Calculated properties

We ran HSE06 ΔSCF on r²SCAN geometries on a Ga atom (with a share of the trapped electrons; neighbours O at 1.88, 1.93 and 1.95 Å; nearest metal Zn at 2.42 Å; 2.78 Å from the defect) at interstitial H (charge -1; as a hydroxyl; nearest metals Ga at 2.4 Å, Ga at 2.6 Å, Ga at 2.8 Å, Ga at 2.9 Å and Ga at 3.1 Å) in amorphous Ga-Zn-O with Ga:Zn = 2:1 (remark: not checked against measurements; a learned potential made the glass; metals trap two of the electrons; without the cell's charged background, about 0.2 eV higher per unit of positive charge) and found that its XPS chemical shift ΔEb of the Ga 2p level relative to its mean in the defect-free film is -1.13 eV.